Computed values

outward diffusion of O at the Si/Ti-terminated Ti5Si3(0001) surface, the most weakly bound atom of an adsorbed layer of 10.4 O atoms/nm² (5 per cell), with the others left on the surface, from its most stable site up to 2.15 Å deep to that on the surface by rev-vdW-DF2 + harmonic transition-state theory (remark: not checked against measurements; the saddle leads to a state with another adatom moved) -> log10 k (k in s⁻¹) at 200 °C -15.3, log10 k (k in s⁻¹) at 300 °C -10.4, log10 k (k in s⁻¹) at 400 °C -6.9
inward migration of atomic boron at the (100) surface of tungsten, 1.2 boron atoms nm⁻², surface to subsurface (depth ≤ 2.15 Å), most stable site in each region by rev-vdW-DF2 + harmonic transition-state theory (remark: not checked against measurements; the saddle leads to a state with a displaced host atom) -> log10 k (k in s⁻¹) at 200 °C -12.6, log10 k (k in s⁻¹) at 300 °C -8.1, log10 k (k in s⁻¹) at 400 °C -4.9
hydrogen in-diffusion at the ferromagnetic nickel(111) surface, H adlayer of 10.5 atoms nm⁻² (5 per cell), least tightly bound atom moving from its most stable site on the surface into the most stable site in the top 2.15 Å, others staying on the surface, no tunneling by BEEF-vdW + harmonic transition-state theory on rescaled rev-vdW-DF2 geometries and vibrations (remark: not checked against measurements) -> log10 k (k in s⁻¹) at 200 °C 4.4, log10 k (k in s⁻¹) at 300 °C 5.9, log10 k (k in s⁻¹) at 400 °C 7.0
inward diffusion of B at the Si-terminated ZrSi2(021) surface, axes c < a < b, 1.6 B atoms/nm², from its most stable site up to 2.58 Å deep to that 2.58 to 5.16 Å deep by rev-vdW-DF2 + harmonic transition-state theory (remark: not checked against measurements; metastable, as a structure with a displaced host atom lies lower; the saddle leads to a state with a displaced host atom) -> log10 k (k in s⁻¹) at 200 °C -0.9, log10 k (k in s⁻¹) at 300 °C 1.5, log10 k (k in s⁻¹) at 400 °C 3.1
out-diffusion of oxygen at the (0001) face of ruthenium, 6 O* per cell, areal density 10.5 nm⁻², weakest-binding O emerging from its minimum-energy site ≤ 2.15 Å deep to its minimum-energy surface site, other O* staying adsorbed by rev-vdW-DF2 + harmonic transition-state theory (remark: not checked against measurements) -> log10 k (k in s⁻¹) at 200 °C -1.4, log10 k (k in s⁻¹) at 300 °C 1.2, log10 k (k in s⁻¹) at 400 °C 3.0
out-diffusion of sulfur at the (110) face of niobium, 1.6 S/nm², most stable site at 2.15–4.3 Å depth → most stable site at depth ≤ 2.15 Å by rev-vdW-DF2 + harmonic transition-state theory (remark: not checked against measurements) -> log10 k (k in s⁻¹) at 200 °C -4.6, log10 k (k in s⁻¹) at 300 °C -1.5, log10 k (k in s⁻¹) at 400 °C 0.7
outward hopping of O at the Si termination of TaSi<sub>2</sub>(10-12), 10 O* per cell, areal density 9.8 nm⁻², weakest-binding O emerging from its minimum-energy site ≤ 2.15 Å deep to its minimum-energy surface site, other O* staying adsorbed by r2SCAN+rVV10 + harmonic transition-state theory on rescaled rev-vdW-DF2 geometries and vibrations (remark: not checked against measurements; a whole plane shifted sideways, so it may depend on the slab's size) -> log10 k (k in s⁻¹) at 200 °C -15.0, log10 k (k in s⁻¹) at 300 °C -10.1, log10 k (k in s⁻¹) at 400 °C -6.6
inward migration of N at the NbSi<sub>2</sub>(10-12) surface with Si termination, weakest-bound of 10 N adatoms per supercell (9.8 atoms/nm²), from its preferred subsurface site in the top 2.15 Å to its preferred site 2.15 to 4.3 Å below the surface, others still adsorbed by BEEF-vdW + harmonic transition-state theory on rescaled rev-vdW-DF2 geometries and vibrations (remark: not checked against measurements; the layer reconstructs the surface, and other reconstructions may be lower) -> log10 k (k in s⁻¹) at 200 °C -6.3, log10 k (k in s⁻¹) at 300 °C -2.9, log10 k (k in s⁻¹) at 400 °C -0.5
outward diffusive transport of hydrogen at the stepped (211)-oriented Rh surface, weakest-bound H, 9.9/nm² coverage (7 per cell), rest still adsorbed on the surface, transfer from the most stable site 0–2.15 Å deep up to the most stable surface site, no tunneling correction by rev-vdW-DF2 + harmonic transition-state theory (remark: not checked against measurements; the saddle leads to a state with another adatom moved) -> log10 k (k in s⁻¹) at 200 °C 10.2, log10 k (k in s⁻¹) at 300 °C 10.7, log10 k (k in s⁻¹) at 400 °C 11.0
inward diffusion of F at the Ni/Si-terminated NiSi(111) surface, axes b < a < c, the most weakly bound atom of an adsorbed layer of 5.2 F atoms/nm² (4 per cell), with the others left on the surface, from its most stable site up to 2.15 Å deep to that 2.15 to 4.3 Å deep by rev-vdW-DF2 + harmonic transition-state theory (remark: not checked against measurements; metastable, as a structure with another adatom moved lies lower) -> log10 k (k in s⁻¹) at 200 °C 8.5, log10 k (k in s⁻¹) at 300 °C 9.3, log10 k (k in s⁻¹) at 400 °C 9.8